First-principles data

| Crystal | Space group | Method | Remark | Computed onset above band gap [eV] | Onset of direct absorption at 10 per μm [eV] | Direct absorption at 589 nm [per μm] | Efficiency of an ideal solar cell 0.5 μm thick by direct absorption [%] |
|---|---|---|---|---|---|---|---|
| AgBiPdSe₃ | P2₁2₁2₁ | r2SCAN+rVV10 shifted to the HSE06 gap | - | 0.23 | 1.45 | 40 | 25.7 |
| KIn₅Br₆ | C2/m | r2SCAN+rVV10 shifted to the HSE06 gap | - | 0.04 | 2.87 | 0.00 | 18.2 |
| Na2LiAs | P63/mmc | r2SCAN shifted to the HSE06 gap | - | 0.07 | 2.56 | 5.5 | 29.6 |
| K₂UTiTe₄ | P2/m | r2SCAN+rVV10 shifted to the HSE06 gap | - | 0.22 | 1.12 | 5.8 | 20.3 |
| SmPuN₂Br | P2₁/m | r2SCAN shifted to the HSE06 gap | 4f levels left out | 0.14 | 1.84 | 23 | 24.4 |
| Sr₂CrWO₆ | P2₁/c | r2SCAN+U shifted to the HSE06 gap | - | 0.97 | 1.48 | 0.82 | 4.7 |
| ordered Rb₀.₅K₀.₅Cu₂P | I4̄m2 | r2SCAN+rVV10 shifted to the HSE06 gap | - | 0.00 | 1.87 | 18 | 32.4 |
| AgBi₃O₆ | P2₁/c | r2SCAN shifted to the HSE06 gap | - | 0.08 | 2.51 | 0.00 | 15.3 |
| C₁₃H₁₀O₄ | P1̄ | r2SCAN+rVV10 shifted to the HSE06 gap | - | 0.06 | 2.99 | 0.00 | 5.4 |
| C₁₃H₁₁N₃O₃ | Pc | r2SCAN+rVV10 shifted to the HSE06 gap | - | 0.06 | 2.17 | 0.00 | 19.1 |
| RbAs | P2₁2₁2₁ | r2SCAN+rVV10 shifted to the HSE06 gap | - | 0.02 | 1.83 | 9.7 | 32.3 |
| Nd₆PuO₁₂ | R3̄ | r2SCAN shifted to the HSE06 gap | 4f levels left out | 0.63 | 4.25 | 0.00 | 2.5 |